Calculated properties

An O atom (bonded to 4 Ga at 1.85 to 2.17 Å; 5.0 Å from the defect's centre; 3.4 Å into the β-Ga2O3 from the interface) at an O vacancy (charge 0; 3.1 Å into the β-Ga2O3 from the interface) in a stack of amorphous Al2O3 on β-Ga2O3(-201) was studied in HSE06 ΔSCF (remark: atoms' shifts narrowly missed their lab check; one small model of the interface; the glass has partly ordered), where its core-level O 1s binding-energy shift (relative to the same atom without the defect) equals 0.02 eV.
Within hybrid DFT (HSE06), interstitial O near the interface of amorphous La2O3 on amorphous SiO2 (4.4 Å into the amorphous La2O3 from interface 1, bonded to 2 La + 1 Si at charge +2, bonded to 2 La + 1 Si at charge -2, Fermi level at the VBM of amorphous La2O3, against O2 molecules) (remark: one site in one model; the defect moves or rebonds away from this site; not checked against measurements) is found to have a formation energy (charge 0) of -0.24 eV.
A C atom (in C4F4; bonded to 2 F and C, and to Al of the surface) of reacted hexafluorobutadiene (split into 2 × F (on Al) and C4F4 (on Al)) on adsorbate-free Al(111) (coverage 0.91 per nm²) was studied in r²SCAN on r²SCAN+rVV10 geometries (remark: other products may be lower), where its Bader charge of C (ground state) equals 0.55 e, its Bader charge of C (with the core hole, counting its charge) equals -0.07 e and its adsorbate's gain of Bader electrons with the core hole (which overstates the charge transfer) equals 0.55.
Within ωB97M-V//ωB97X-D3(BJ), the gas-phase reaction Hf(CH3O)(MeCp)2(CH3) + SiH3NHSiH3 → Hf(N(SiH3)2)(CH3O)(MeCp)2 + CH4 (second reactant: a molecular model of an imide bridge; surface modeled: silicon nitride) is found to have a Eckart tunneling factor at the highest transition state (100 °C) of 2.2, a Eckart tunneling factor at the highest transition state (200 °C) of 1.6 and a Eckart tunneling factor at the highest transition state (300 °C) of 1.4.
Within rev-vdW-DF2, the reaction Ta(CH2)* → Ta* + CH2* on N-terminated ε-TaN(10-11) (remark: this method puts whole depositions too far uphill) is found to have a reaction energy (each species adsorbed separately) of 0.36 eV.
Within hybrid DFT (HSE06), the C_{O}–Ga_{Al} center in alpha-aluminium oxide (charge +1, spin 1/2, about C1 symmetry, nucleus: Al with 6 O at 1.81 to 2.00 Å, 2.93 Å from the atom with the most spin) (remark: this charge is never the stable one; the isotropic part lacks core polarization) is found to have a principal ²⁷Al hyperfine value (smallest in size) of 11.6 MHz, a principal ²⁷Al hyperfine value (middle in size) of 12.4 MHz and a principal ²⁷Al hyperfine value (largest in size) of 17.0 MHz.
Within DD-PBE0 on HSE06 geometries, the Ga_{Mg}–H_{i} center in magnesium monoxide (charge +1, spin 1/2, about C4v symmetry, nucleus: H with 1 O at 1.03 Å and 1 Ga at 1.70 Å, part of the defect and with the most spin) (remark: this charge is never the stable one) is found to have an isotropic ¹H hyperfine coupling a of 47.3 MHz, an axial ¹H hyperfine coupling b (A∥ = a + 2b) of 45.2 MHz and a net spin on the atom (in its Voronoi cell) of 0.269 electrons.
Within PBEsol ΔSCF on HSE06 geometries, a Si atom (bonded to 1 O at 1.62 Å, 1 F at 1.66 Å and 2 Si at 2.31 to 2.35 Å; bonded to the added F; 1.1 Å into the Si from the interface) at a regular Si-Si bond with added F (charge +1; 0.9 Å into the Si from the interface) in a stack of Si4O5N2/Si(001) stack (remark: atoms' shifts narrowly missed their lab check; one small model of the interface; the frozen core made Si's shifts 12% too large in test molecules) is found to have a core-level Si 2p binding-energy shift (relative to the same atom without the defect) of 1.32 eV, an initial-state part of the Si 2p shift (relative to the same atom without the defect) of 0.94 eV and a final-state (screening) part of the Si 2p shift (relative to the same atom without the defect) of 0.38 eV.
The point defect Ta_{Hf} in polar orthorhombic hafnium dioxide (Pca21, #29) (charge -1, spin 1, about C1 symmetry, nucleus: O with 2 Hf at 2.01 to 2.07 Å and 1 Ta at 2.18 Å, 2.18 Å from the atom with the most spin) was studied in r²SCAN on HSE06 geometries (remark: the electron may be partly the host's own; in a test radical the isotropic part was over 25% off the all-electron value), where its isotropic ¹⁷O hyperfine coupling a equals -2.81 MHz and its axial ¹⁷O hyperfine coupling b (A∥ = a + 2b) equals 1.15 MHz.
The As_{Si}–Si_{C} center in 4H-carborundum (4H polytype, charge 0, spin 1/2, on the hexagonal site of C and the quasi-cubic site of Si, about Cs symmetry, nucleus: As with 3 C at 1.97 to 1.98 Å and 1 Si at 2.21 Å, part of the defect and with the most spin) was studied in r²SCAN on HSE06 geometries (remark: this charge is never the stable one), where its quadrupole coupling eQVzz/h of ⁷⁵As equals -153 MHz and its net spin on the atom (in its Voronoi cell) equals 0.156 electrons.
Within r²SCAN with semicore states, an O atom (bonded to 1 In and 2 Ga at 1.81 to 2.10 Å) in indium gallium oxide (amorphous, 1 In per 2 Ga) (defect-free, quenched sample 4) (remark: such values missed their lab check; a learned potential made the glass) is found to have a quadrupole coupling C_Q of ¹⁷O of 5.85 MHz.
a shorted capacitor of polar (Pca21) Hf0.5Zr0.5O2 (111) between Ir(111) electrodes (6 cation planes thick, ordered alloy, fcc Ir strained to fit the film, abrupt single-domain model, polarization counted from cubic fluorite, with 1/2 F added for each outermost cation at its top interface, polarized toward the top interface) was studied in r²SCAN+rVV10 (remark: not checked against measurements), where its out-of-plane electric field in the film (negative if it opposes the polarization) equals 1.8 MV/cm.
one additional Cl atom incorporated in an amorphous Ir45Ta55 matrix (in one cell, at the most stable site, with nearby atoms Ta 2.41, Ta 2.43, Ta 2.44, Ta 2.55, Ta 2.67 Å away) was studied in DFT (r2SCAN) (remark: a most stable site has a host atom moved to another place, and a lower one may have been missed; a learned potential made the glass), where its vibrational frequency of Cl in the fixed host (lowest of three modes) equals 223 cm⁻¹, its vibrational frequency of Cl in the fixed host (middle of three modes) equals 293 cm⁻¹ and its vibrational frequency of Cl in the fixed host (highest of three modes) equals 360 cm⁻¹.
the reaction SiCl4* → SiCl3* + Cl* on Si-terminated CoSi2(111) precovered with 3.4 acac per nm² (1.49 nm² cell, acac: acetylacetonate) was studied in optB88-vdW//rev-vdW-DF2 (remark: the same calculation in rev-vdW-DF2 missed its lab check on clean surfaces' barriers; the surface itself rearranges; the layer rearranges into a lower form than its reference; the layer has a lower arrangement that the search missed; the barrier may be too high, as the path starts above the reactants' lowest state; counts from the reactant's rearranged layer; the top may be too high, as its layer is in a higher form than the reactant's; the barrier may be too low, as DFT didn't follow the whole path), where its activation barrier from the adsorbed reactant equals 0.60 eV.
Within r²SCAN on HSE06 geometries, the Zn_{Ga}–v_{As} center in gallium monoarsenide (charge +1, spin 1/2, about Cs symmetry) (remark: this charge is never the stable one) is found to have a net spin on all the As atoms of 0.27 electrons, a net spin on all the Ga atoms of 0.69 electrons and a net spin on all the Zn atoms of 0.04 electrons.
Within optB88-vdW//rev-vdW-DF2, SiH2Cl2* → SiHCl2* + H* on Ni/Si-terminated NiSi(111) with 8.6 preadsorbed CO per nm² (1.16 nm² cell) (remark: the same calculation in rev-vdW-DF2 missed its lab check on clean surfaces' barriers; the barrier may be too high, as the path starts above the reactants' lowest state) is found to have an energy of the transition state relative to the gas-phase reactant of 1.00 eV and an energy of the transition state less that on the clean surface, both relative to the gas of 1.22 eV.
Within RPBE//rev-vdW-DF2, the reaction Hf(CH3O)(MeCp)2(CH3)(NH2)* → Hf(CH3O)(MeCp)2(CH3)(NH)* + H* on Hf/N-terminated HfN(100) (remark: DFT didn't follow the whole path) is found to have an activation barrier from the adsorbed reactant of 1.15 eV.
a N adatom on Os(0001) was studied in DFT (PBEsol) (remark: the same calculation in r2SCAN+rVV10 missed its lab check on barriers), where its hopping diffusion barrier in the easiest direction equals 1.025 eV.
A surface N atom (bonded to H and Si, and to O of the adsorbate; 1.2 Å below the adsorbate-free surface's top heavy atom) beside adsorbed atomic O on (0001) surface of β-Si3N4 with 6.0 F/nm² and 6.0 NH/nm² (coverage 0.67 per nm²) was studied in r²SCAN on r²SCAN+rVV10 geometries (remark: a bond of the surface opens), where its Bader charge of N (ground state) equals -1.05 e and its Bader charge of N (with the core hole, counting its charge) equals -0.95 e.
the reaction Ru(CH3)Cp(CO)2* → Ru(CH3)(CO)2* + (Cp)* on Ru(0001) precovered with 10.1 O per nm² (1.59 nm² cell) was studied in RPBE//rev-vdW-DF2 (remark: DFT didn't follow the whole path; the reactant is unbound in this method, so this means little), where its activation barrier from the adsorbed reactant equals 1.40 eV.
The Sr_{Zr}–v_{O} center in m-zirconium oxide (charge +1, spin 1/2, on the O site with 3 Zr at a mean 2.09 Å, about C1 symmetry, nucleus: Zr with 7 O at 2.04 to 2.19 Å, 2.17 Å from the atom with the most spin) was studied in DD-PBE0 on HSE06 geometries (remark: this charge is never the stable one; the isotropic part lacks core polarization), where its axial ⁹¹Zr hyperfine coupling b (A∥ = a + 2b) equals -0.74 MHz.
Within DFT (r2SCAN), the Mo_Ni substitutional defect at the Σ11 (113) symmetric [1-10]-tilt grain boundary in fluorite NiSi2 (substituting on the most open Ni site, one solute atom per 0.72 nm²) (remark: not checked against measurements) is found to have a segregation energy from a substitutional site in bulk NiSi2 (negative if bound) of -0.71 eV.
iodine-doped 2H-MoTe2 (P63/mmc) at a doping level of 2.6×10²⁰ atoms/cm³ (1% Te-site substitution) (bulk layered crystal, periodic array of neutral dopants, at the undoped r2SCAN+rVV10 lattice) was studied in r²SCAN on r²SCAN+rVV10 geometries (remark: not checked against measurements), where its change from spin-orbit coupling in the Fermi level's depth in the band (undoped host with as many electrons in rigid bands) equals -0.001 eV.
An O atom (of a hydroxyl; neighbours Ga at 1.94 Å (which has 5 O), In at 2.29 Å (6 O), In at 2.62 Å (6 O); H at 0.972 Å; 0.97 Å from the defect) at interstitial H (charge +1; as a hydroxyl; nearest metals Ga at 2.5 Å, In at 2.7 Å, Ga at 2.9 Å, In at 3.1 Å and Zn at 3.1 Å) in amorphous InGaZnO4 cooled from the melt at 3 K/ps (1 eV broadening, energy scale calibrated to ZnO's measured peak) was studied in LAK with a full core hole on r²SCAN geometries (remark: not checked against measurements; a learned potential made the glass), where its peak cross-section of the O K-edge absorption (1st of 2 peaks) equals 1.50 Mb and its peak cross-section of the O K-edge absorption (2nd of 2 peaks) equals 1.16 Mb.
Within DFT (PBEsol), scandium trialuminide (Pm-3m, #221) (L12 structure, in shear on (110) along [001], other stresses relaxed) (remark: the same calculation in r2SCAN missed its lab check; in r2SCAN an instability sets in before the peak) is found to have an ideal shear strength (first peak of the true stress) of 17.5 GPa.
the aqueous Y(OH)2(H2O)-OY(OH)2(H2O) + H3PO4 reaction (Y–O cleavage, Y2O3 cluster model) (3 further explicit waters, etchant at 1 mol/L, a path on which the metal first binds the new group) was studied in ωB97M-V/SMD//B3LYP-D4 (remark: this method missed its lab check; includes the metal's uptake of water; the metal may hold too few waters; forms with a further bridge, which can be much lower, were left out), where its Gibbs energy of the reactant complex relative to the separated reactants (25 °C) equals -139.6 kJ/mol, its Gibbs energy of the first transition state relative to the separated reactants (Y-O forms, 25 °C) equals -131.6 kJ/mol, its Gibbs energy of the first intermediate relative to the separated reactants (with the bond whole and a new group other than water on the metal, 25 °C) equals -175.8 kJ/mol and its Gibbs energy of the product complex relative to the separated reactants (25 °C) equals -145.5 kJ/mol.
The reaction O-GaMe2* + iPrOH → O-GaMe(OiPr)* + CH4 (co-reactant's ligand exchange; following O-H* + GaMe3 → O-GaMe2* + CH4; the grafted Ga is bonded to one O and one OH of the surface) on α-cristobalite SiO2(101) with 4.9 single silanols per nm² (1.63 nm² cell) was studied in r²SCAN+rVV10, where its Ga-O distance at the transition state (a bond that the reaction forms) equals 1.98 Å, its H-O distance at the transition state (a bond that the reaction forms) equals 1.32 Å, its H-C distance at the transition state (a bond that the reaction forms) equals 1.35 Å, its O-H distance at the transition state (a bond that the reaction breaks, shorter of two) equals 1.11 Å, its O-H distance at the transition state (a bond that the reaction breaks, longer of two) equals 1.32 Å and its Ga-C distance at the transition state (a bond that the reaction breaks) equals 2.10 Å.
Within CCSD(T)//ωB97X-D3(BJ), the gas-phase protolysis PtH(CH3)2Cp + H2 → PtH2(CH3)Cp + CH4 (remark: the same calculation in ωB97M-V missed its lab check on transition metals' reaction enthalpies) is found to have a reaction enthalpy at 298 K of -75.2 kJ/mol.
Within harmonic transition-state theory on r²SCAN+rVV10//rev-vdW-DF2, the reaction Rh(Me-amd)(CO)2* + O* → Rh(Me-amd)(CO)* + CO2* on Rh(111) precovered with 10.2 O per nm² (1.57 nm² cell, Me-amd: N,N'-dimethylacetamidinate) (remark: the same calculation in rev-vdW-DF2 missed its lab check on clean surfaces' barriers; the barrier may be too high, as the path starts above the reactants' lowest state; the barrier may be too low, as DFT didn't follow the whole path; a lower path may have been missed; DFT didn't follow the whole path; the slab's lower magnetic state isn't used; may be too fast, as any rise to the separated fragments isn't counted) is found to have a log10 of the forward rate constant in s⁻¹ (200 °C, per site at unit coverages) of -3.8, a log10 of the forward rate constant in s⁻¹ (300 °C, per site at unit coverages) of -0.8 and a log10 of the forward rate constant in s⁻¹ (400 °C, per site at unit coverages) of 1.2.
Within DFT (PBEsol), perovskite CaTiO3 with 1 Ga for Ti and 1 Ta for Ti in 8 formula units (lowest arrangement found, stress-free, space group P1) (remark: not checked against measurements) is found to have a lowest zone-center optical phonon (40-atom cell, no LO-TO splitting) of 49 cm-1 and a highest zone-center optical phonon (40-atom cell, no LO-TO splitting) of 835 cm-1.
a Si vacancy with added 2 H near the interface of Si2N2O on Si(001) (3.5 Å into the Si from interface 1) was studied in hybrid DFT (HSE06) (remark: one site in one model; one charge is only metastable; includes a wider rearrangement of the stack; a broken-symmetry spin state; this method missed its lab check), where its transition level above valence band of Si (0/-1) equals 1.14 eV.
Within DFT (PBEsol), the band of the Mo-O stretch of O bonded to Mo (one mode per cell) at the reacting site after the step MoO2Cl2 → MoO2Cl* + Cl* on bare anatase TiO2(101) (1.2 nm² cell) (remark: not checked against measurements; the product may have lower forms) is found to have an infrared intensity (per cell, field normal to the surface) of 50 km/mol.